Simulation summary

We ran r2SCAN meta-GGA on monoclinic Al₂InNAs₂ in Cm and found that its density of states within about 0.2 eV of the Fermi level is 0.038 states/eV per atom.
When a (010)-oriented orthorhombic Al₂MoTi surface in Imm2 (film thickness 12.6 Å) is calculated with WC, the density of states within about 0.2 eV of the Fermi level is 0.710 states/eV per atom.
When a (100)-oriented tetragonal RuTi₂Si₂ surface in P4/mbm (film thickness 6.1 Å) is calculated with N12, the density of states within about 0.2 eV of the Fermi level is 0.771 states/eV per atom.
When Sr2Pd4As3 in I-4m2 is calculated with r2SCAN meta-GGA (remark: doubtful), the density of states within about 0.2 eV of the Fermi level is 0.457 states/eV per atom.
When rhombohedral Sn₄CuCo in R-3m is calculated with DFT (PBEsol), the density of states within about 0.2 eV of the Fermi level is 0.423 states/eV per atom, the shear modulus (Hill average) is 32.84 GPa, the Young's modulus (Hill average) is 87.73 GPa, the elastic constant C11 is 132.4 GPa, the elastic constant C12 is 68.11 GPa and the elastic constant C13 is 70.36 GPa.
We ran DFT-LDA on the (10-10) surface of NiAl5 in P-3m1 (7.3 Å film) and found that its density of states within about 0.2 eV of the Fermi level is 0.468 states/eV per atom.
We ran r2SCAN meta-GGA on a (10-10)-oriented hexagonal CuY₃Mg₃Si₂ surface in P-62m (film thickness 12.4 Å) and found that its density of states within about 0.2 eV of the Fermi level is 0.476 states/eV per atom.
When a (100)-cut slab of ZnCu₅Au₄ (about 13 Å thick, orientation given in the ordered crystal's axes, with mercury in place of the outermost gold) is calculated with WC (remark: doubtful), the density of states within about 0.2 eV of the Fermi level is 0.252 states/eV per atom.
We ran HSE06 hybrid DFT on the (100) surface of RuSn2 in I4/mcm (6.4 Å film) and found that its density of states within about 0.2 eV of the Fermi level is 0.197 states/eV per atom.
When a (100)-cut slab of Cu₅NiPt₄ (about 13 Å thick, orientation given in the ordered crystal's axes, with silver in place of the outermost copper) is calculated with r2SCAN meta-GGA, the density of states within about 0.2 eV of the Fermi level is 0.507 states/eV per atom, the spin polarisation near the Fermi level is -21.86 % and the largest spin moment on one atom is 1.023 μB.
We ran DFT (PBEsol) on orthorhombic Al₂Co₃B₂ in Cmmm and found that its density of states within about 0.2 eV of the Fermi level is 0.646 states/eV per atom.
When a (11-20)-oriented hexagonal CuCo₅ surface in P-6m2 (film thickness 6.2 Å) is calculated with HSE06 hybrid DFT (remark: doubtful: the run may have ended in a false, metastable or unconverged electronic or spin state), the density of states within about 0.2 eV of the Fermi level is 0.194 states/eV per atom, the spin polarisation near the Fermi level is 13.13 % and the largest spin moment on one atom is 2.157 μB.
We ran HISS on the (110) surface of TiNiSb in F-43m (10.4 Å film) and found that its density of states within about 0.2 eV of the Fermi level is 0.323 states/eV per atom.
When a (100)-cut slab of In₂ZnPd₂ (about 10 Å thick, orientation given in the ordered crystal's axes, with thallium in place of the outermost indium) is calculated with r2SCAN meta-GGA, the density of states within about 0.2 eV of the Fermi level is 0.402 states/eV per atom.
When a (110)-oriented tetragonal AgMg₃Sr₄ surface in P4/mmm (film thickness 11.4 Å) is calculated with HISS (remark: doubtful), the density of states within about 0.2 eV of the Fermi level is 0.813 states/eV per atom.
When the (001) surface of Sc2GaSn3 in I41/amd (7.5 Å film) is calculated with r²SCAN+D3(BJ), the density of states within about 0.2 eV of the Fermi level is 0.693 states/eV per atom.
When a (101)-oriented tetragonal Ru₃VGe₂ surface in P4/mmm (film thickness 5.7 Å) is calculated with r2SCAN meta-GGA, the density of states within about 0.2 eV of the Fermi level is 0.781 states/eV per atom and the largest spin moment on one atom is 0.000 μB.
We ran r²SCAN+rVV10 on a (100)-oriented tetragonal Ni₃B surface in I-4 (film thickness 8.3 Å) and found that its density of states within about 0.2 eV of the Fermi level is 0.827 states/eV per atom.
When monoclinic Hf₃S₄Te₂ in C2/m is calculated with DFT-LDA, the density of states within about 0.2 eV of the Fermi level is 0.153 states/eV per atom.
When the (100) surface of Mg7Sn in I4/mmm (8.9 Å film) is calculated with r2SCAN meta-GGA (remark: doubtful), the density of states within about 0.2 eV of the Fermi level is 0.404 states/eV per atom.
When a (10-10)-oriented trigonal Zn₃Cu₂Ni surface in P-3m1 (film thickness 7.1 Å) is calculated with r2SCAN meta-GGA, the density of states within about 0.2 eV of the Fermi level is 0.405 states/eV per atom.
We ran HSE06 hybrid DFT on the (100) surface of RbO2F2 in C2/m (13.3 Å film) and found that its density of states within about 0.2 eV of the Fermi level is 0.168 states/eV per atom.
We ran TM on tetragonal AuCuLaGe₂ in I-4m2 and found that its density of states within about 0.2 eV of the Fermi level is 0.269 states/eV per atom.
When trigonal Al₂Pd₄Mg₃ in P-3m1 is calculated with rev-vdW-DF2, the density of states within about 0.2 eV of the Fermi level is 0.374 states/eV per atom.